DFT results

We ran r²SCAN+U on Ba2YCu2F11 (P3_2, #145) and found that its avg. Bader charge (Ba) is 1.75 e, its avg. Bader charge (Y) is 2.39 e, its avg. Bader charge (Cu) is 1.42 e and its avg. Bader charge (F) is -0.79 e.

We ran r²SCAN on WMoNi14 (P4/mmm) and found that its avg. Bader charge (W) is 0.86 e, its avg. Bader charge (Mo) is 0.82 e and its avg. Bader charge (Ni) is -0.12 e.

When YNbRu2 (Fm-3m) is calculated with r²SCAN, the avg. Bader charge (Y) is 1.54 e, the avg. Bader charge (Nb) is 1.04 e and the avg. Bader charge (Ru) is -1.29 e.

When C11H11N5O5 (P-1, #2) is calculated with r²SCAN+rVV10, the avg. Bader charge (C) is 0.55 e, the avg. Bader charge (H) is 0.34 e, the avg. Bader charge (O) is -0.95 e and the avg. Bader charge (N) is -0.99 e.

When K3NpSn2Se6 (C2/m, #12) is calculated with r²SCAN+rVV10, the avg. Bader charge (K) is 0.80 e, the avg. Bader charge (Np) is 1.87 e, the avg. Bader charge (Sn) is 1.04 e and the avg. Bader charge (Se) is -1.06 e.

When NaBi2NbO6 (P2_1/c, #14) is calculated with r²SCAN, the avg. Bader charge (Na) is 0.88 e, the avg. Bader charge (Bi) is 1.96 e, the avg. Bader charge (Nb) is 2.84 e and the avg. Bader charge (O) is -1.27 e.

When YVSeS3 (P-1, #2) is calculated with r²SCAN+rVV10, the avg. Bader charge (Y) is 2.01 e, the avg. Bader charge (V) is 1.55 e, the avg. Bader charge (Se) is -0.69 e and the avg. Bader charge (S) is -0.95 e.

We ran r²SCAN+rVV10 on C11H8ClN5O7 (P-1, #2) and found that its avg. Bader charge (C) is 0.34 e, its avg. Bader charge (H) is 0.28 e, its avg. Bader charge (O) is -0.60 e, its avg. Bader charge (N) is -0.32 e and its avg. Bader charge (Cl) is -0.15 e.

When Ag14GaSn (Amm2, #38) is calculated with r²SCAN, the avg. Bader charge (Ag) is -0.03 e, the avg. Bader charge (Ga) is 0.17 e and the avg. Bader charge (Sn) is 0.27 e.

We ran r²SCAN+U on Rb2PuF5 (Pnma, #62) and found that its avg. Bader charge (Rb) is 0.90 e, its avg. Bader charge (Pu) is 2.30 e and its avg. Bader charge (F) is -0.82 e.

We ran r²SCAN+rVV10 on Sc5Sb4Te (Immm, #71) and found that its avg. Bader charge (Sc) is 1.58 e, its avg. Bader charge (Sb) is -1.63 e and its avg. Bader charge (Te) is -1.36 e.

We ran r²SCAN on Li3Tb2DyS6 (C2/m, #12) and found that its avg. Bader charge (Li) is 0.91 e, its avg. Bader charge (Tb) is 1.94 e, its avg. Bader charge (Dy) is 1.95 e and its avg. Bader charge (S) is -1.43 e.